{"compound": "In(SeH)Se", "space_group": "Pc", "method": "r²SCAN+rVV10", "layer-to-layer distance in the crystal [Å]": 6.87, "closest atomic contact between neighboring layers [Å]": 3.35}